Calculated properties

r²SCAN on r²SCAN+rVV10 geometries gives a C atom (in C4F5; bonded to 2 F and 2 C) of reacted hexafluorobutadiene (split into C5H3F5 (with CH3 from the slab, with no bond to the surface) and F (on Si)) on amorphous SiO2 with 4.1 Si-CH3 per nm² (coverage 0.69 per nm²) (remark: one small patch, and a learned potential made the glass; other products may be lower) a Bader charge on C in the ground state of 1.28 e, a Q_Bader of C (final state, incl. core-hole charge) of 0.23 e and a core-hole-induced increase in the adsorbate's Bader electron count (overestimates CT) of 0.17.